Simulation summary

Crystal; Case; Method; Remark; Stable defect charge at EF − EV = 0, with EV that of Al0.25Ga0.75N [e]; Lowest-energy charge state with the Fermi level at the Al0.25Ga0.75N CBM [e]
an N dangling bond (backed by two Si and one Ga) with Se in place of the N near the interface of Si3N4 on the polar faces of Al0.25Ga0.75N; 1.4 Å into the amorphous Si3N4 from interface 1, the metal face, (0001), of Al0.25Ga0.75N against Si3N4; TASK; "one site in one model; shallow levels aren't counted; the carrier is trapped on other atoms nearby"; 1; 0.00